Simulation summary

1. GeH₄ adsorbed on α-quartz SiO₂(0001) with 9.7 × 10¹⁴ geminal silanols per cm², adsorbed without dissociation, 0.70/nm²: r²SCAN+rVV10 deformation energy of the surface 0.00 eV, deformation energy of the adsorbate 0.00 eV, interaction energy of the deformed adsorbate and surface -0.21 eV, nonlocal dispersion term of the adsorption energy -0.13 eV, zero-point energy change on adsorption 0.03 eV, highest harmonic wavenumber of the adsorbate 2179 cm-1
2. HfF₄ adsorbed on silicon (100)-(2×1) with one OH and one H on every dimer, the OH groups lined up on the same side of the row, adsorbed without dissociation, 0.85/nm²: r²SCAN+rVV10 deformation energy of the surface 0.30 eV, deformation energy of the adsorbate 0.61 eV, interaction energy of the deformed adsorbate and surface -2.47 eV, nonlocal dispersion term of the adsorption energy -0.29 eV, zero-point energy change on adsorption 0.02 eV, highest harmonic wavenumber of the adsorbate 661 cm-1